Computed values

Compound  System  Functional  Remark  Thermochemical threshold energy at 0 K [eV]
gas-phase ion-pair dissociation e⁻ + CoH₂Cl → CoHCl⁺ (rearranged) + H⁻ + e⁻  -  PBE0-D3(BJ)//ωB97X-D3(BJ)  not checked against measurements; a ground state's spin is unsure; a species has a lower, rearranged form  8.47
gas-phase dissociative electron attachment e⁻ + HfF2(NMe2)2 → HfF2(NMe2) + NMe2⁻  -  B2GP-PLYP-D3(BJ)//ωB97X-D3(BJ)  not checked against measurements  3.64
gas-phase dissociative ionization e⁻ + Mo(NCMe)2 → Mo(NCMe)⁺ (rearranged) + MeCN + 2 e⁻  NCMe: acetonitrile  ωB97M-V//ωB97X-D3(BJ)  not checked against measurements  5.87
gas-phase dissociative ionization e⁻ + Cu(acac) → Cu + acac⁺ (rearranged) + 2 e⁻  acac: acetylacetonato  B2GP-PLYP-D3(BJ)//ωB97X-D3(BJ)  not checked against measurements  11.84
the gas-phase dissociative electron attachment e⁻ + CrOCl4 → CrOCl3 + Cl⁻  -  ωB97M-V//ωB97X-D3(BJ)  not checked against measurements; spin-contaminated  -3.03
gas-phase dissociative electron attachment e⁻ + AlCl(NMe2) → Al(NMe2) + Cl⁻  -  r2SCAN-D4//ωB97X-D3(BJ)  not checked against measurements  0.06
gas-phase dissociative electron attachment e⁻ + GeCl(OEt) → GeCl⁻ + OEt  -  CCSD(T)//ωB97X-D3(BJ)  not checked against measurements; a structure keeps a stray imaginary mode  2.72
gas-phase electron-impact dissociative ionization e + SbO₂Cl → SbO₂⁺ + Cl + 2e  -  PBE0-D3(BJ)//ωB97X-D3(BJ)  not checked against measurements; a ground state's spin is unsure  12.47
gas-phase dissociative electron attachment e⁻ + HfEt(NMe2)2 → HfEt(NMe2)⁻ + NMe2  -  r2SCAN-D4//ωB97X-D3(BJ)  not checked against measurements  3.61
gas-phase dissociative ionization e⁻ + Hf(NMe2)(OH) → Hf(NMe2)⁺ + OH + 2 e⁻  -  ωB97M-V//ωB97X-D3(BJ)  not checked against measurements  11.51
gas-phase reaction e + SrF₂ → SrF + F⁺ + 2e  -  r2SCAN-D4//ωB97X-D3(BJ)  not checked against measurements  23.42
gas-phase reaction e + ZrOBr₂ → ZrOBr + Br⁺ + 2e  -  r2SCAN-D4//ωB97X-D3(BJ)  not checked against measurements  16.21